DFT results

pristine (111) facet of Cu, ordered monolayer of the phosphonic acid C8H19O3P (R-PO(OH)2 → RPO3* + H2, R = octyl), molecular coverage 4.55 nm⁻², 1 per periodic cell / rev-vdW-DF2 (remark: this kind of calculation missed its lab check; such tilts were far too large) / tilt angle of the tails relative to the surface normal 38 °
pristine (110) facet of Mo, ordered monolayer of the alcohol C18H38O (R-OH → RO* + ½ H2, R = octadecyl), molecular coverage 4.77 nm⁻², 1 per periodic cell / rev-vdW-DF2 (remark: this kind of calculation missed its lab check; such tilts were far too large) / tilt angle of the tails relative to the surface normal 33 °
bare α-Al2O3(0001), ordered monolayer of the carboxylic acid C5H10O2 (R-COOH → RCOO* + H*, R = butyl, H* on a surface anion), 5.11 molecules per nm², 1 per cell / rev-vdW-DF2 (remark: this kind of calculation missed its lab check; such tilts were far too large) / tilt angle of the tails relative to the surface normal 31 °